Simulation summary

PBEsol + non-self-consistent spin-orbit coupling on rescaled r2SCAN geometries predicts that a free-standing 0.44 nm thick (10-10) film of Ta2N (No. 164) (5 atomic planes thick, tantalum outermost on each side, initially 0.89 Å from the tantalum plane beneath, conduction along [1-210] at 300 K) (remark: not checked against measurements) has a ballistic conductance per width (Fermi level shifted by -0.2 eV) of 8.88 G₀/nm, a ballistic conductance per width (Fermi level shifted by -0.1 eV) of 8.38 G₀/nm, a ballistic conductance per width (Fermi level shifted by +0.1 eV) of 5.32 G₀/nm and a ballistic conductance per width (Fermi level shifted by +0.2 eV) of 4.99 G₀/nm. DFT-HSE06 predicts that Hf incorporated on the Al sublattice neighboring a H interstitial in AlN (ground-state configuration in each charge state) (remark: not checked against measurements) has a lowest principal value of the elastic dipole (positive if it expands the crystal) (charge -1, Fermi level at the valence band top) of 13.4 eV, a middle principal value of the elastic dipole (positive if it expands the crystal) (charge -1, Fermi level at the valence band top) of 19.2 eV and a highest principal value of the elastic dipole (positive if it expands the crystal) (charge -1, Fermi level at the valence band top) of 20.8 eV. RPBE predicts that N diffusion along the coincidence interface of Ir(111) with N-terminated wurtzite AlN(000-1) (near-coincidence 4:3 cell, rotated through 30°, AlN layer under 1% and 1% in-plane strain) (remark: the same calculation in r2SCAN missed its lab check; an idealized interface) has a migration barrier of the interstitial N (along [-101]) of 0.84 eV and a migration barrier of the interstitial N (along [1-21]) of 0.84 eV. RPBE gives a single Pt adatom on 3% biaxially tensile-strained Co(0001) a distance to the nearest Co atom (at its lowest site) of 2.43 Å, a height above the clean surface's outermost atom (at its lowest site) of 1.88 Å, a Bader charge (at its lowest site) of -0.54 e and a magnitude of its Hirshfeld spin moment (at its lowest site) of 0.64 μB. LAK on r2SCAN geometries predicts that a Zn atom (bonded to 4 O; to 3 O without the defect; 3.27 Å from the defect) at interstitial H (charge -1; as a hydroxyl; nearest metals Zn at 2.2 Å, In at 2.4 Å, In at 2.6 Å, Zn at 2.7 Å and Zn at 2.8 Å) in amorphous In-Ga-Zn oxide (In:Ga:Zn = 2:1:3) (remark: such values missed their lab check; a learned potential made the glass; it may ionize in a larger cell; metals trap two of the electrons, and in HSE06 such forms are almost never as stable as charge +1) has a quadrupole coupling C_Q of ⁶⁷Zn of 30.6 MHz. r2SCAN+rVV10 gives the removal of one surface atom as RuF5(g) on F-adsorbed Ru(10-10) (θ = 17.4 F/nm², initially adsorbate-free surface) (0.92 nm² supercell) (remark: not checked against measurements; a rebuilt layer, which a real surface needn't reach; an upper bound; its electronic state is in doubt; r2SCAN+rVV10's magnetism here may be an artefact) a removal energy (at the easiest site found, with any ligands taken from the surface) of 2.18 eV. r2SCAN molecular dynamics gives one impact of a neutral 50 eV Ar atom on α-cristobalite SiO2(101) with 4.9 single silanols per nm², after adding 4.9 HCl per nm² (incident along the normal, aimed at a point 0.1 Å from the highest Si atom, on a line that passes 1.42 Å from Cl 2.3 Å above the top and 0.07 Å from H 0.8 Å above the top, slab at 0 K, depths below the host's highest atom, negative above it) (remark: one trajectory, not a mean) a distance from the projectile to its nearest atom (at 27.3 fs) of 1.51 Å, a distance from the projectile to its nearest atom (at 33.3 fs) of 1.60 Å, a distance from the projectile to its nearest atom (at 79.1 fs) of 2.29 Å, a distance from the projectile to its nearest atom (at 199.3 fs) of 3.15 Å, a distance from the projectile to its nearest atom (at 354.4 fs) of 3.06 Å and a distance from the projectile to its nearest atom (at 501.3 fs) of 3.51 Å. DFT-r2SCAN predicts that sphalerite-type Al0.75Sc0.25N with Zn and Hf occupying 8.33% and 8.33% of the cation sublattice, respectively (fully relaxed, single Al28Sc12Hf4Zn4N48 SQS) (remark: the same calculation in HSE06 missed its lab check) has a theoretical band gap (counting any defect levels) of 2.38 eV. ωB97M-V/SMD//B3LYP-D4 predicts that the intermediate in the aqueous cleavage of the B-O bond of BF2-OSi(OH)3 (a cluster model of borosilicate glass) by H2PO4⁻ (3 further explicit waters, etchant at 1 mol/L, associative path; at this point: adduct) has a B-O Wiberg bond order (bond to the leaving group) of 0.81, an intrinsic atomic orbital charge on the central B of 1.00 e and an intrinsic atomic orbital charge on the leaving O of -0.92 e. harmonic transition-state theory on rev-vdW-DF2 predicts that the Si2H6* + Br* → SiH3SiH2* + HBr* step on Si-terminated WSi2(112) (tetragonal phase) at 6.4 nm⁻² Br precoverage (supercell area of 1.24 nm²) (remark: this method missed its lab check on clean surfaces' barriers; the surface itself rearranges; the layer rearranges into a higher form than its reference, and a lower one may exist; the layer has a lower arrangement that the search missed) has a log10 of the forward rate constant in s⁻¹ (200 °C, per site at unit coverages) of -8.9, a log10 of the forward rate constant in s⁻¹ (300 °C, per site at unit coverages) of -5.2 and a log10 of the forward rate constant in s⁻¹ (400 °C, per site at unit coverages) of -2.6. DFT (LDA) predicts that perovskite SrHfO3:Na,F (1 Na_Sr + 1 F_O per 8 f.u.) (lowest-energy configuration found, zero stress, space group Pm, pseudocubic axes with a ≤ b ≤ c) (remark: the same calculation in r2SCAN+rVV10 missed its lab check) has a soft-mode frequency along a of 189 cm-1, a soft-mode frequency along b of 134 cm-1, a soft-mode frequency along c of 229 cm-1, a soft-mode share of the ionic permittivity along a of 0.15, a soft-mode share of the ionic permittivity along b of 0.19 and a soft-mode share of the ionic permittivity along c of 0.13. r2SCAN on HSE06 geometries predicts that Be on Ga's site in β-Ga2O3 (C2/m) (charge +1, spin 1, on the Ga site with 4 O at a mean 1.84 Å, about C1 symmetry, nucleus: Ga with 6 O at 1.91 to 2.13 Å, 4.25 Å from the atom with the most spin) (remark: a lower, rearranged state exists; the isotropic part lacks core polarization; in a test radical the isotropic part was over 25% off the all-electron value) has an isotropic ⁶⁹Ga hyperfine coupling a of -16.5 MHz and an axial ⁶⁹Ga hyperfine coupling b (A∥ = a + 2b) of -0.29 MHz. ωB97M(2) with measured sublimation enthalpies predicts that the reaction Rh(MeCp)(chd)(g) + 53/2 N2O(g) → Rh(s) + 12 CO2(g) + 5 H2(g) + 53/2 N2(g) + 5/2 H2O(g) (chd: 1,3-cyclohexadiene) (remark: the same calculation in ωB97M-V missed its lab check) has a reaction enthalpy at 298 K of -79.49 eV. DFT-r2SCAN gives an O interstitial in Cu2Al3 (No. 164) (displacing one Cu atom from its lattice site) (remark: another form has nearly the same energy) a relaxation volume (180-site supercell) of 1.5 Å³, a distance from the defect atom to the nearest Al atom of 1.89 Å and a Bader charge of the O defect atom of -1.90 e. transition-state theory on RPBE with r2SCAN+rVV10's prefactor predicts that a single Pd adatom on the Os(0001) surface (remark: the same calculation in r2SCAN+rVV10 missed its lab check on barriers; only a scale, as the barrier is under 3 kT) has a rate per path of hopping in the easiest direction (400 °C) of 1.1e+11 s⁻¹. DFT-r2SCAN predicts that an O atom (bonded to 1 In, 1 Ga and 1 Zn; 3.38 Å from the defect) at interstitial H (charge -1; as a hydroxyl; nearest metals In at 2.4 Å, In at 2.6 Å, Zn at 2.6 Å, Zn at 2.8 Å and Ga at 2.9 Å) in non-crystalline InGaZnO4 formed by cooling at 270 kelvin per picosecond (remark: not checked against measurements; a learned potential made the glass; it may ionize in a larger cell; metals trap two of the electrons, and in HSE06 such forms are almost never as stable as charge +1; includes a lasting rearrangement of the glass; without the cell's charged background, about 0.2 eV higher per unit of positive charge; with the core hole its sign may differ) has an initial-state O 1s binding-energy shift (relative to its element's mean in the defect-free film) of -0.18 eV and an initial-state O 1s binding-energy shift (relative to the same atom without the defect) of 0.30 eV. HSE06 on r2SCAN geometries predicts that an O atom (bonded to 3 In and 1 Zn; 2.37 Å from the defect) at an O vacancy with one H 4.6 Å away (charge -1; as H on metal; the missing O was bonded to 3 In and 1 Zn; the metals nearest to the vacant site are In at 1.7 Å, In at 2.3 Å, In at 2.5 Å, In at 2.5 Å and Zn at 3.5 Å) in amorphous In-Zn oxide (In:Zn = 1:1) (remark: such values missed their lab check; a learned potential made the glass; it may ionize in a larger cell; metals trap two of the electrons, and in HSE06 such forms are almost never as stable as charge +1) has a quadrupole coupling C_Q of ¹⁷O of -2.81 MHz. r2SCAN on HSE06 geometries predicts that Cu incorporated on the Ge sublattice in rutile GeO2 (charge -2, spin 1/2, about C2h symmetry, nucleus: Cu with 6 O at 1.95 to 2.05 Å, part of the defect and with the most spin) has a net spin on the atom (in its Voronoi cell) of 0.747 electrons. HSE06 on r2SCAN geometries gives In2O3 (Ia-3) with Sb on 3.12% of the In sites (9.5×10²⁰ cm⁻³) (periodic array of neutral dopants, site beside 6 O, at the undoped r2SCAN lattice, site symmetry -3, no spin-orbit coupling) (remark: this method missed its lab check; another form is close in energy, and other methods may prefer it; the Fermi level is uncertain) a Fermi level above the valence band edge of 4.018 eV and a rise of the absorption edge of 1.458 eV. HSE06 on r2SCAN geometries predicts that an In atom (bonded to 5 O; 3.65 Å from the defect) at an O vacancy with one H 2.1 Å away (charge -1; as H on metal; the missing O was bonded to 3 In; the metals nearest to the vacant site are In at 1.6 Å, In at 1.8 Å, In at 2.1 Å, In at 3.6 Å and In at 3.8 Å) in amorphous-phase In2O3 (remark: such values missed their lab check, which had only other elements; a learned potential made the glass; it may ionize in a larger cell; metals trap two of the electrons, and in HSE06 such forms are almost never as stable as charge +1) has a quadrupole coupling C_Q of ¹¹⁵In of 238 MHz. RPBE//rev-vdW-DF2 gives the reaction TiF4* + Al* → TiF3* + AlF* on Al-terminated Al3Ti(110) precovered with 17.1 Al per nm² (1.4 nm² cell) (remark: the surface itself rearranges; the layer rearranges into a higher form than its reference, and a lower one may exist; a structure isn't fully relaxed; the barrier may be too low, as DFT didn't follow the whole path; DFT didn't follow the whole path; the top lies below the separated reactants or products) an activation barrier from the separately adsorbed reactants of -0.15 eV. r2SCAN on HSE06 geometries gives La on Zr's site next to Nb on Zr's site in monoclinic ZrO2 (P21/c) (charge +1, spin 1/2, about C1 symmetry, nucleus: Nb with 7 O at 1.87 to 2.30 Å, part of the defect, 4.65 Å from the atom with the most spin) (remark: transition-metal guests' couplings missed their lab check; a lower, rearranged state exists; in a test radical the isotropic part was over 25% off the all-electron value) an isotropic ⁹³Nb hyperfine coupling a of -0.44 MHz and an axial ⁹³Nb hyperfine coupling b (A∥ = a + 2b) of 0.19 MHz. r2SCAN on HSE06 geometries gives Hf incorporated on the Al sublattice neighboring N incorporated on the O sublattice in theta-Al2O3 (charge -1, spin 1/2, on the Al site with 6 O at a mean 1.93 Å and the O site with 4 Al at a mean 1.93 Å, about Cs symmetry, nucleus: Al with 6 O at 1.80 to 1.97 Å, 3.06 Å from the atom with the most spin, mean of 2 alike) a quadrupole coupling eQVzz/h of ²⁷Al of -4.64 MHz and a net spin on the atom (in its Voronoi cell) of 0.010 electrons. HSE06 on r2SCAN geometries predicts that interstitial Fe at the 90° Shockley partial in Ge (No. 227) (Burgers vector 1/6⟨112⟩, line along ⟨110⟩, glide plane (111), core structure: glide set, with the double-period reconstruction, one defect per 16.1 Å of line) (remark: not checked against measurements; an electronic state is unsure) has a most stable charge state (at the core, Fermi level at mid-gap) of 1 e, a most stable charge state (in the bulk, Fermi level at mid-gap) of 1 e and a transition level above the bulk valence band (+1/0, at the core) of 0.42 eV. r2SCAN+rVV10 gives N2O on unpassivated GaN(10-10) (non-dissociative adsorption, θ = 1.01 nm⁻²) a deformation energy of the surface of 0.60 eV, a deformation energy of the adsorbate of 3.33 eV, an interaction energy of the deformed adsorbate and surface of -5.07 eV, a nonlocal dispersion term of the adsorption energy of -0.20 eV, a zero-point energy change on adsorption of 0.03 eV and a highest harmonic wavenumber of the adsorbate of 1433 cm-1. r2SCAN+rVV10 predicts that antipolar orthorhombic (Pbca) ZrO2 with Tm on 18.8% of the cation sites and compensating vacancies on 4.69% of the O sites (stress-free, one quasi-random Zr26Tm6O61 cell) (remark: a more distorted form of the stress-free antipolar phase is lower) has an effective coordination number of Tm of 6.5, a mean bond length of Tm of 2.257 Å, an effective coordination number of Zr of 6.6, a mean bond length of Zr of 2.143 Å, an effective coordination number of O of 3.4 and a mean bond length of O of 2.159 Å. DFT-r2SCAN predicts that an O atom (bonded to 1 In and 2 Ga; 2.70 Å from the defect) at interstitial H (charge -1; as H on metal; nearest metals Ga at 1.8 Å, In at 1.9 Å, In at 3.0 Å, In at 3.6 Å and In at 3.7 Å) in amorphous In-Ga mixed oxide with a molar In-to-Ga ratio of 1:1 (remark: not checked against measurements; a learned potential made the glass; usually not the lowest form at this charge; includes a lasting rearrangement of the glass; without the cell's charged background, about 0.2 eV higher per unit of positive charge; with the core hole its sign may differ) has an initial-state O 1s binding-energy shift (relative to its element's mean in the defect-free film) of -0.16 eV and an initial-state O 1s binding-energy shift (relative to the same atom without the defect) of 0.27 eV. LAK ΔSCF on r2SCAN geometries gives the nearest metal to an H on metal at interstitial H (charge -1) in amorphous In-Ga-Zn oxide (In:Ga:Zn = 4:1:1) (remark: not checked against measurements; a learned potential made the glass; some sites include a lasting rearrangement of the glass; most sites probably have a lower form) a scatter (1σ) of the core-level Zn 2p binding-energy shift (over 10 sites where that is Zn) of 0.20 eV. PW6B95-D3(BJ)//ωB97X-D3(BJ) gives the exchange reaction WHBr4(g) + SiH4(g) → WH2Br3(g) + SiH3Br(g) (remark: not checked against measurements; strong spin-orbit coupling is left out) a reaction enthalpy at 298 K of 7.2 kJ/mol. LAK on r2SCAN geometries predicts that a Zn atom (bonded to 5 O; 2.88 Å from the defect) at an O vacancy (charge +2; the missing O was bonded to 4 Zn; nearest metals Zn at 2.5 Å, Zn at 2.6 Å, Zn at 2.6 Å, Zn at 2.9 Å and Zn at 3.0 Å) in amorphous indium gallium zinc oxide with an atomic ratio of In:Ga:Zn = 5:1:6 (remark: such values missed their lab check; a learned potential made the glass) has a quadrupole coupling C_Q of ⁶⁷Zn of 24.2 MHz. DFT-r2SCAN gives (Y, H)-codoped HfO2 in the antipolar Pbca structure (3.12% cation and 1.56% anion substitution, respectively) (fully relaxed, single Hf31YO63H SQS) (remark: not checked against measurements) a shortest edge of the pseudocubic cell of 5.014 Å, a middle edge of the pseudocubic cell of 5.073 Å and a longest edge of the pseudocubic cell of 5.233 Å. DFT-r2SCAN gives a Zn atom (neighbours O at 1.86, 1.88 and 1.93 Å; nearest metal Zn at 2.86 Å; 2.34 Å from the defect) at an O vacancy (charge +2; the missing O was bonded to 2 In and 2 Zn; nearest metals Zn at 2.1 Å, Zn at 2.3 Å, In at 2.4 Å, In at 2.4 Å and Zn at 2.8 Å) in amorphous In-Zn mixed oxide with a molar In-to-Zn ratio of 1:2 (remark: not checked against measurements; a learned potential made the glass; includes a lasting rearrangement of the glass; without the cell's charged background, about 0.2 eV higher per unit of positive charge; with the core hole its sign may differ) an initial-state Zn 1s binding-energy shift (relative to its element's mean in the defect-free film) of 1.02 eV and an initial-state Zn 1s binding-energy shift (relative to the same atom without the defect) of 1.01 eV.